First-principles data

[DFT-r2SCAN] MoTaCN in P3m1 (remark: doubtful): average vF = 3.589 10⁵ m/s
[DFT-PBE] hafnium zirconium nitride HfZrN2 in P-6m2, under biaxial strain of +2.4% in the (0001) plane (remark: doubtful): average vF = 4.539 10⁵ m/s
[DFT-PBE] rock-salt SnAs in Fm-3m, +1.2% shear strain between [110] and [001]: average vF = 13.89 10⁵ m/s
[MS2] PbSnBi2 in P3m1, +0.75% biaxial strain in the (0001) plane (remark: doubtful): average vF = 5.800 10⁵ m/s
[DFT (LDA)] cobalt(II) selenide (CoSe) in P63/mmc, under uniaxial strain of +1.5% in the [0001] direction (remark: doubtful): average vF = 3.179 10⁵ m/s
[RPBE] IrCu in R-3m, started as C2/m: average vF = 3.520 10⁵ m/s
[DFT-r2SCAN] WO2Cl in P4/mmm, under biaxial strain of +0.8% in the (001) plane: average vF = 6.547 10⁵ m/s
[PBE+D3(BJ)] MgGePSb in R3m (remark: doubtful): average vF = 3.296 10⁵ m/s
[DFT-PBE] rhombohedral antimony, at p = 6 GPa: average vF = 6.859 10⁵ m/s
[AM05] Co-Pt-Ag-Al compound CoPtAgAl in F-43m: average vF = 3.106 10⁵ m/s, spin polarisation in the vicinity of the Fermi level = -41.78 %
[rSCAN] AuCu3-type Sn3Th, under biaxial strain of -1% in the (001) plane (remark: doubtful): average vF = 5.941 10⁵ m/s
[optB86b-vdW] TiNaNBr in R3m, under biaxial strain of +1.5% in the (0001) plane: average vF = 1.531 10⁵ m/s, maximum site-projected spin moment = 0.820 Bohr magnetons, strain energy = 4.607 meV atom⁻¹, direction-averaged in-plane stress σip (positive for tension) = 3.106 GPa
[rSCAN] Ti2SiGe in P-6m2: average vF = 3.971 10⁵ m/s
[DFT-PBE] Pt-Zn-Ag compound Pt2ZnAg in P4/mmm, (001)-plane biaxial strain: -3%, cell clamped out of plane (remark: doubtful): average vF = 5.303 10⁵ m/s
[revPBE] Ni-Cu compound NiCu in P-6m2: average vF = 3.481 10⁵ m/s
[DFT-PBE] niobium vanadium nitride NbVN2 in P3m1, +2% uniaxial deformation along [1-100], cell otherwise fixed: average vF = 2.555 10⁵ m/s, strain energy = 3.580 meV atom⁻¹, uniaxial normal stress (compression negative) = 5.095 GPa